Q: What does r2SCAN on HSE06 geometries give for a substitutional Na impurity at the Al site in AlN (charge 0, spin 1, about Cs symmetry, nucleus: Al with 4 N at 1.87 to 1.91 Å, 1.91 Å from the atom with the most spin, mean of 2 alike) (remark: the isotropic part lacks core polarization)?
A: The isotropic ²⁷Al hyperfine coupling a is -11.7 MHz and the axial ²⁷Al hyperfine coupling b (A∥ = a + 2b) is 0.41 MHz.